According to r²SCAN+rVV10, the reaction Si-O + H2S → Si-SH + H-O of one molecule with one Si-O bond in organosilicate glass (SiCOH) with one methyl group to each Si (modelled as Si22C22O33H66) (at one 1.62 Å bond picked as typical, with the attacked Si bonded to 3 O and 1 C, and the leaving O to 2 Si at an angle of 148° to the bond, in the product) (remark: the glass is a bond-switching model) has a distance between the attacked Si and the leaving O of 3.10 Å, a separation between the Si under attack and the incoming molecule's S of 2.14 Å, a distance of the transferred hydrogen atom from the molecule's sulfur atom of 3.82 Å and a distance between the leaving-group oxygen and the transferring hydrogen of 0.97 Å.

At the r²SCAN+rVV10 level, the reaction Si-O + HBr → Si-Br + H-O of one molecule with one Si-O bond in OH-containing amorphous SiO2 (OH/Si molar ratio 1/6, cell composition Si36O75H6) (product of attack on a representative 1.61 Å Si–O bond, attacked Si initially coordinated by 4 O, leaving O by 2 Si at 156° to that bond) (remark: the glass is a bond-switching model) shows a distance between the attacked Si and the leaving O of 2.72 Å, a separation between the Si under attack and the incoming molecule's Br of 2.21 Å, a distance of the transferred hydrogen atom from the molecule's bromine atom of 3.78 Å and a distance between the leaving-group oxygen and the transferring hydrogen of 0.97 Å.

According to r²SCAN+rVV10, the reaction Si-O + CH3OH → Si-OCH3 + H-O of one molecule with one Si-O bond in OSG network (SiCOH) of composition Si30C10O55H30 with a third as many CH3 groups as silicon atoms (at one 1.63 Å bond picked for a low product, with the attacked Si bonded to 3 O and 1 C, and the leaving O to 2 Si at an angle of 151° to the bond, with the molecule beside it, before it reacts) (remark: the glass is a bond-switching model) has a distance between the attacked Si and the leaving O of 1.65 Å, a separation between the Si under attack and the incoming molecule's O of 3.48 Å, a distance of the transferred hydrogen atom from the molecule's oxygen atom of 0.97 Å and a distance between the leaving-group oxygen and the transferring hydrogen of 1.93 Å.